{"compound": "tetragonal AgLaOS(001) with a monoclinic SrAl4O7(100) overlayer", "method": "r2SCAN+rVV10", "shortest distance across [Å]": 2.22}